- amorphous oxide of In and Zn in the atomic ratio 5:1, O atom (of a hydroxyl; neighbours Zn at 1.96 Å (which has 4 O), In at 2.21 Å (6 O), In at 2.39 Å (6 O); H at 1.009 Å; 1.01 Å from the defect) at interstitial H (charge +1; as a hydroxyl; nearest metals Zn at 2.4 Å, In at 2.6 Å, In at 2.7 Å, In at 2.8 Å and Zn at 2.8 Å): HSE06 on r2SCAN geometries (remark: such values missed their lab check; a learned potential made the glass) quadrupole coupling C_Q of ¹⁷O -3.86 MHz, field-gradient asymmetry η 0.28
- amorphous SiO2 with an OH coverage of 4.1 nm⁻², etch step (*O)SiF3 + HCl(g) + H2O(g) → *OH + H2O(g) + SiClF3(g) (HCl breaking the last Si-O back bond, with H2O as the proton's relay; once the site has reacted with 2 HF), initial Si site coordination: 3 F at 1.56/1.57/1.57 Å + 1 O at 1.60 Å, A_cell = 1.45 nm²: transition-state theory on ωB97M-V//r2SCAN+rVV10 with a CCSD(T) cluster correction (remark: r2SCAN+rVV10 missed its lab check on barriers; one patch of a glass that a learned potential made; one site of one small amorphous model; the products lie above the transition state; the surface is metastable, as it has a lower form) log10 of the rate constant of crossing the barrier in s⁻¹ (from the adsorbed state, 25 °C) -6.8, log10 of the rate constant of crossing the barrier in s⁻¹ (from the adsorbed state, 250 °C) 1.2, log10 of the rate constant of crossing the barrier in s⁻¹ (from the adsorbed state, 600 °C) 5.4